* Fe3C-type Pd3Si, for T = 600 K: DFT-r2SCAN (remark: metallic, and in good metals electrons carry most of the heat; by r2SCAN, their part is 30 W/(m K) at 300 K; the lattice part leaves out scattering by electrons, so may be too high) lattice thermal conductivity (a) 1.3 W/(m K), lattice thermal conductivity (b) 1.7 W/(m K), lattice thermal conductivity (c) 1.3 W/(m K)